With MACE-MPA-0+D3(BJ) (machine-learned potential), we obtain for rhombohedral Al4C3 (R-3m) a lowest zone-center optical phonon frequency (negative if imaginary) of 162.7 cm-1.
With SevenNet-l3i5+D3(BJ) (machine-learned potential), we obtain for ordered TlGaSe1.5Te0.5 (R3m, rhombohedral) a lowest zone-center optical phonon frequency (negative if imaginary) of 11.82 cm-1.